{"compound": "potassium tantalate (KTaO₃)", "space_group": "Pm3̄m", "system": "cubic perovskite phase, pure shear stress on the (001) plane in the [110] direction", "method": "RPBE", "remark": "not checked against measurements; in r2SCAN an instability sets in before the peak", "engineering shear strain at peak shear stress [%]": 38.5}